formula  symmetry  case  method  remark  result
bcc W Σ3 (111)[11̄0] symmetric tilt GB with Mg at the boundary  -  on W sites, solute coverage 5.75 atoms/nm²  r2SCAN + Landauer transport  this method missed its lab check on pure metals' clean boundaries; may not be converged  additional specific resistance due to the solute 1.38 fΩ m²; resistance-area product 2.85 fΩ m²; electron reflection coefficient R (mean) 70.6 %; specific Landauer conductance (per unit area) 0.2482 ×10¹⁵ S/m²
low quartz (SiO₂)  -  Hf_Si-Oᵢ, charge +2, spin 1, about C1 symmetry, nucleus: Si with 4 O at 1.56 to 1.90 Å, 2.73 Å from the atom with the most spin  HSE06  -  net unpaired spin inside the atomic Voronoi polyhedron 0.023 electrons; local s-channel spin population (PAW-sphere projection) 0.003 electrons; net p-electron spin within the atom's projector augmented-wave sphere 0.009 electrons; atomic d spin population ρd (PAW sphere) 0.007 electrons
cubic CeO₂  -  Ca_Ce  r2SCAN  -  unpaired-electron count n_unp at a net charge of +1 1; unpaired-electron count n_unp at a net charge of -2 0.0; Ca local moment for q = +1 (PAW sphere) 0.00 μB
TiRu  No. 221  vacancy-assisted cadmium migration, substitutional on the Ti site, paired with V_Ti  PBEsol on r2SCAN geometries  the same calculation in r2SCAN missed its lab check; may not be converged with the cell's size; an upper bound  extrinsic diffusion activation energy (fixed vacancy concentration) 2.93 eV
periclase (MgO)  -  B_Mg-Na_Mg, lowest formation energy configuration for each q  HSE06  the supercell may bias an open shell's anisotropy; not checked against measurements  biaxial strain coefficient of the defect formation energy ((001) plane, tensile positive), lowest value over all orientations, charge state +1, Fermi energy at the valence-band edge -156 meV/%; largest (most positive) strain derivative of the formation energy among defect orientations, (001) biaxial tension, charge state +1, Fermi level at the valence band maximum -110 meV/%; lowest slope of formation energy vs. tensile strain among defect orientations, uniaxial stress along [110], charge +1, Fermi level at the valence band maximum -93 meV/%; strain coefficient of the formation energy (tension positive) for uniaxial loading along [110] with free lateral relaxation, most positive over orientations, charge +1, Fermi level at EV -25 meV/%
HCN* dissociation into CH* and N* on Si-terminated NbSi₂(101̄2) with 3.9 preadsorbed Cl atoms per nm²  -  in-plane cell area 1.53 nm²  harmonic transition-state theory on r2SCAN+rVV10//rev-vdW-DF2  the same calculation in rev-vdW-DF2 missed its lab check on clean surfaces' barriers; the barrier may be far too high, as the path may not begin at the reactant's lowest pose  log₁₀ of the forward rate constant kf (s⁻¹) at 200 °C 0.7; log₁₀ of the forward rate constant kf (s⁻¹) at 300 °C 3.0; log₁₀ of the forward rate constant kf (s⁻¹) at 400 °C 4.5; base-10 logarithm of the per-site reverse rate constant in s⁻¹ at 300 °C and unit coverages -8.8
tetragonal TiSrO₃  -  Ru_Ti, net spin moment: 2 μB for charge 0, 1 μB for charge -1  DD-r2SCAN + one-dimensional multiphonon theory with HSE06 coupling  the carrier changes its orbital on the way; depends on the cell's size; may include a distortion of the host itself; from an extrapolated curve; such values missed their lab check badly, and real capture can be far faster  direct non-radiative multiphonon capture cross-section for electrons at room temperature, defect initially in charge state 0 3.5e-15 cm²
Mg substituting for one Si atom in the top layer of the Co/Si-terminated CoSi₂(110) surface  -  -  BEEF-vdW on rescaled rev-vdW-DF2 geometries  the same calculation in rev-vdW-DF2 missed its lab check on pure metals  Mg-for-Si substitution energy vs. solid magnesium and silicon 0.10 eV; seg. energy (ref. like site at depth 3.8 Å, negative favors this site) -1.05 eV